With r2SCAN+rVV10, we obtain for polar orthorhombic Hf0.5Zr0.5O2 (No. 29) with 3.12% of the anions replaced by N and 1.56% of the O sites vacant to balance charge ((001) film, 0% biaxial strain, one Hf16Zr16O61N2 SQS, lowest-barrier unconstrained switching path found, 32 f.u.) a volume per cation site at the transition state of 33.63 Å^3 and a theoretical band gap (at the transition state) of 3.53 eV.